DFT-LDA run on Al+W co-substituted Hf0.5Zr0.5O2 with the tetragonal P42/nmc structure (cation-site fractions: 6.25% Al, 3.12% W), stress-free, one quasi-random Zr15Hf14Al2WO64 cell (remark: the same calculation in r2SCAN+rVV10 missed its lab check; the tetragonal cell is distorted, and is tetragonal only on average; the cell is held, and may deform if free) finished: mean static dielectric constant at fixed strain = 41.5, smallest principal component of the clamped static dielectric tensor = 20.1, intermediate principal static dielectric constant at constant strain = 43.0, highest principal static k value at fixed strain = 61.3
r2SCAN+rVV10 with PBEsol's Born charges and ε∞ run on anatase TiO2 with 1 Be for Ti and 1 O vacancy in 16 formula units, lowest arrangement found, stress-free, space group P1, the ideal anatase cell's axes a ≤ b, single domain at 0 K and fixed strain (remark: this method missed its lab check; the cell is polar, so this may be a frozen ferroelectric's response) finished: average static dielectric constant = 38.3, static relative permittivity along the a axis = 44.7, static dielectric tensor component ε_bb = 46.7, static relative permittivity along the c axis = 23.4
DFT-LDA run on tetragonal (P42/nmc) phase of HfO2 doped with Sc on 12.5% of cation sites, with 3.12% of the O sites vacant for charge compensation, clamped to the polar phase's (111) plane at +2% biaxial strain, in its own lowest orientation, one quasi-random Hf28Sc4O62 cell (remark: the same calculation in r2SCAN+rVV10 missed its lab check; the tetragonal cell is distorted, and is tetragonal only on average) finished: mean static dielectric constant at fixed strain = 26.0, clamped out-of-plane static dielectric constant, with the fourfold axis tilted about 55° from the normal = 22.4, smallest principal component of the clamped static dielectric tensor = 20.0, intermediate principal static dielectric constant at constant strain = 27.8, highest principal static k value at fixed strain = 30.3
r²SCAN run on polar orthorhombic (Pca21) Hf0.5Zr0.5O2 with Si on 3.12% of the cation sites and uncompensated vacancies on 3.12% of the O sites, stress-free, one quasi-random Zr16Hf15SiO62 cell (remark: not checked against measurements) finished: mean static dielectric constant at fixed strain = 24.2, orientationally averaged ε_∞ = 5.24, ε_a at fixed strain (static, long axis) = 21.1, ε_b at fixed strain (static) = 25.2, ε_c at fixed strain (static, polar axis) = 26.4
r²SCAN run on tetragonal (P42/nmc) phase of HfO2 doped with La on 12.5% of cation sites, with 3.12% of the O sites vacant for charge compensation, clamped to the polar phase's (111) plane at +2% biaxial strain, in its own lowest orientation, one quasi-random Hf28La4O62 cell (remark: the same calculation in r2SCAN+rVV10 missed its lab check; the tetragonal cell is distorted, and is tetragonal only on average) finished: mean static dielectric constant at fixed strain = 26.2, clamped out-of-plane static dielectric constant, with the fourfold axis tilted about 55° from the normal = 23.5, smallest principal component of the clamped static dielectric tensor = 23.3, intermediate principal static dielectric constant at constant strain = 25.1, highest principal static k value at fixed strain = 30.2
GGA-PBEsol run on La–Ce co-doped polar o-phase ZrO2 (Pca2_1) with La on 12.5% and Ce on 6.25% of cation sites, compensated by vacancies on 3.12% of O sites, stress-free, one quasi-random Zr26La4Ce2O62 cell (remark: the polar phase is strongly distorted) finished: mean static dielectric constant at fixed strain = 31.6, ε_a at fixed strain (static, long axis) = 26.8, ε_b at fixed strain (static) = 31.4, ε_c at fixed strain (static, polar axis) = 36.6
r2SCAN+rVV10 run on polar orthorhombic (Pca21) HfO2 with Ce on 18.8% of the cation sites, stress-free, one quasi-random Hf26Ce6O64 cell finished: mean static dielectric constant at fixed strain = 25.2, ε_a at fixed strain (static, long axis) = 21.8, ε_b at fixed strain (static) = 26.0, ε_c at fixed strain (static, polar axis) = 28.0
DFT-LDA run on (Al, H) co-doped anatase TiO2 (1 Al_Ti + 1 H_i in 16 f.u.), lowest arrangement found, stress-free, space group P1, the ideal anatase cell's axes a ≤ b, single domain at 0 K and fixed strain (remark: the same calculation in r2SCAN+rVV10 missed its lab check) finished: average static dielectric constant = 39.8, static relative permittivity along the a axis = 46.8, static dielectric tensor component ε_bb = 47.6, static relative permittivity along the c axis = 25.2
r2SCAN+rVV10 with PBEsol's Born charges and ε∞ run on anatase TiO2 with 4 Al for Ti and 2 O vacancies in 12 formula units, lowest arrangement found, stress-free, space group C2/c, the ideal anatase cell's axes a ≤ b, single domain at 0 K and fixed strain (remark: this method missed its lab check) finished: average static dielectric constant = 16.1, static relative permittivity along the a axis = 15.4, static dielectric tensor component ε_bb = 16.8, static relative permittivity along the c axis = 16.1
GGA-PBEsol run on La-doped polar orthorhombic ZrO2 (Pca2₁) with La on 6.25% of cation sites and charge-compensating vacancies on 1.56% of O sites, (001) film at -1% biaxial strain, one quasi-random Zr30La2O63 cell (remark: not checked against measurements) finished: mean static dielectric constant at fixed strain = 26.7, through-thickness static dielectric constant at fixed strain = 29.6, orientationally averaged ε_∞ = 5.47, ε_a at fixed strain (static, long axis) = 22.7, ε_b at fixed strain (static) = 27.8, ε_c at fixed strain (static, polar axis) = 29.6
r2SCAN+rVV10 with PBEsol's Born charges and ε∞ run on Sr2TiO4:K,Ta (RP structure, 2 K_Sr and 2 Ta_Ti per 4 f.u.), lowest arrangement found, stress-free, space group P4mm, the ideal Ruddlesden-Popper cell's axes a ≤ b, single domain at 0 K and fixed strain (remark: this method missed its lab check; functionals disagree on whether it's polar; the cell is polar, so this may be a frozen ferroelectric's response) finished: average static dielectric constant = 101, static relative permittivity along the a axis = 144, static dielectric tensor component ε_bb = 144, static relative permittivity along the c axis = 13.7
DFT-LDA run on Gd- and Ta-codoped o-ZrO2 (Pca2₁), Gd at 12.5% and Ta at 12.5% of the cation sublattice, stress-free, one quasi-random Zr24Gd4Ta4O64 cell finished: mean static dielectric constant at fixed strain = 25.9, ε_a at fixed strain (static, long axis) = 22.1, ε_b at fixed strain (static) = 28.4, ε_c at fixed strain (static, polar axis) = 27.1
GGA-PBEsol run on aluminum and niobium co-doped HfO2, monoclinic P21/c polymorph, 6.25% and 6.25% of cation sites respectively, stress-free, one quasi-random Hf28Al2Nb2O64 cell finished: mean static dielectric constant at fixed strain = 19.3, smallest principal component of the clamped static dielectric tensor = 15.9, intermediate principal static dielectric constant at constant strain = 20.1, highest principal static k value at fixed strain = 21.9
GGA-PBEsol run on tetragonal (P42/nmc) Hf0.5Zr0.5O2 with Ge on 3.12% of the cation sites and Ti on 3.12% of the cation sites, stress-free, one quasi-random Hf15Zr15GeTiO64 cell (remark: the same calculation in r2SCAN+rVV10 missed its lab check; the cell is held, and may deform if free) finished: mean static dielectric constant at fixed strain = 64.1, smallest principal component of the clamped static dielectric tensor = 20.0, intermediate principal static dielectric constant at constant strain = 70.5, highest principal static k value at fixed strain = 101.8
r2SCAN+rVV10 run on Al- and Nb-codoped o-HfO2 (Pca2₁), Al at 3.12% and Nb at 3.12% of the cation sublattice, stress-free, one quasi-random Hf30AlNbO64 cell finished: mean static dielectric constant at fixed strain = 21.8, ε_a at fixed strain (static, long axis) = 19.1, ε_b at fixed strain (static) = 23.6, ε_c at fixed strain (static, polar axis) = 22.6
GGA-PBEsol run on tetragonal (P42/nmc) Hf0.5Zr0.5O2 with La on 6.25% of the cation sites and compensating vacancies on 1.56% of the O sites, stress-free, one quasi-random Hf15Zr15La2O63 cell (remark: the same calculation in r2SCAN+rVV10 missed its lab check; the tetragonal cell is distorted, and is tetragonal only on average) finished: mean static dielectric constant at fixed strain = 52.3, smallest principal component of the clamped static dielectric tensor = 23.1, intermediate principal static dielectric constant at constant strain = 45.7, highest principal static k value at fixed strain = 88.3